Calculated properties

compound & case & method & remark & result \\
\hline
reaction Ru(EtCp)(dmpd)* → Ru(dmpd)* + (EtCp)* on Ru(0001) precovered with 0.6 (EtCp) per nm² & 1.59 nm² cell, dmpd: 2,4-dimethylpentadienyl & harmonic transition-state theory on optB88-vdW//rev-vdW-DF2 & the same calculation in rev-vdW-DF2 missed its lab check on clean surfaces' barriers; DFT didn't follow the whole path; the saddle is mainly another motion than the bond's breaking; may be too fast, as any rise to the separated fragments isn't counted & base-10 logarithm of the forward reaction rate constant in s⁻¹ at 200 °C 2.0; base-10 logarithm of the forward reaction rate constant in s⁻¹ at 300 °C 3.9; base-10 logarithm of the forward reaction rate constant in s⁻¹ at 400 °C 5.3 \\
the reaction MoF6* → MoF5* + F* on Mo(110) precovered with 5.3 CH3 per nm² & 1.12 nm² cell & harmonic transition-state theory on RPBE//rev-vdW-DF2 & the barrier may be too high, as the path starts above the reactants' lowest state; may be too fast, as any rise to the separated fragments isn't counted & base-10 logarithm of the forward reaction rate constant in s⁻¹ at 200 °C 4.7; base-10 logarithm of the forward reaction rate constant in s⁻¹ at 300 °C 6.2; base-10 logarithm of the forward reaction rate constant in s⁻¹ at 400 °C 7.2; log10 of the reactive sticking coefficient at 300 °C, neglecting site blocking by the layer -3.0 \\
reaction Ir(MeCp)(chd)* + O* → Ir(cyclo[CH2CHCHCHCHCH])(MeCp)* + OH* on Ir(111) precovered with 5.0 O per nm² & 1.61 nm² cell, chd: 1,3-cyclohexadiene & harmonic transition-state theory on rev-vdW-DF2 & this method missed its lab check on clean surfaces' barriers; may be too fast, as any rise to the separated fragments isn't counted & common logarithm of the rate constant of the forward reaction in s⁻¹ per site, at 200 °C and unit coverages 2.4; common logarithm of the rate constant of the forward reaction in s⁻¹ per site, at 300 °C and unit coverages 4.4; common logarithm of the rate constant of the forward reaction in s⁻¹ per site, at 400 °C and unit coverages 5.8 \\
surface reaction CoCl(ads) + H(ads) → Co(ads) + HCl(ads) on Co/Si-terminated CoSi(100) & - & harmonic transition-state theory on rev-vdW-DF2 & this method missed its lab check on barriers; the saddle is mainly another motion than the bond's breaking & common logarithm of the rate constant of the forward reaction in s⁻¹ per site, at 200 °C and unit coverages -4.8; common logarithm of the rate constant of the forward reaction in s⁻¹ per site, at 300 °C and unit coverages -1.4; common logarithm of the rate constant of the forward reaction in s⁻¹ per site, at 400 °C and unit coverages 1.0; log10(k$_{rev}$/s⁻¹) at 300 °C, per site at unit coverages 12.6 \\
dissociation step CH$_{2}$NH(a) → CH$_{2}$(a) + NH(a) on the Si-terminated (10-11) slab of hexagonal MoSi$_{2}$ & - & harmonic transition-state theory on RPBE//rev-vdW-DF2 & - & base-10 logarithm of the forward reaction rate constant in s⁻¹ at 200 °C -0.7; base-10 logarithm of the forward reaction rate constant in s⁻¹ at 300 °C 1.8; base-10 logarithm of the forward reaction rate constant in s⁻¹ at 400 °C 3.6; log10(k$_{rev}$/s⁻¹) at 300 °C, per site at unit coverages -4.3; log10 of the reaction probability per gas-surface collision at 300 °C -5.4 \\
*AlF$_{2}$ → *AlF + *F over Rh(211) & - & harmonic transition-state theory on optB88-vdW//rev-vdW-DF2 & the same calculation in rev-vdW-DF2 missed its lab check on barriers & base-10 logarithm of the forward reaction rate constant in s⁻¹ at 200 °C 4.2; base-10 logarithm of the forward reaction rate constant in s⁻¹ at 300 °C 5.7; base-10 logarithm of the forward reaction rate constant in s⁻¹ at 400 °C 6.7; log10(k$_{rev}$/s⁻¹) at 300 °C, per site at unit coverages 9.1 \\
the reaction Mo((CH3)3CN)(NH)* → Mo(NH)* + (CH3)3CN* on Mo/N-terminated β-Mo2N(001) & - & harmonic transition-state theory on r2SCAN+rVV10//rev-vdW-DF2 & the same calculation in rev-vdW-DF2 missed its lab check on barriers; the program warned about an electronic state; only an estimate, as no saddle converged & base-10 logarithm of the forward reaction rate constant in s⁻¹ at 200 °C -3.7; base-10 logarithm of the forward reaction rate constant in s⁻¹ at 300 °C -0.8; base-10 logarithm of the forward reaction rate constant in s⁻¹ at 400 °C 1.2; log10(k$_{rev}$/s⁻¹) at 300 °C, per site at unit coverages 10.5 \\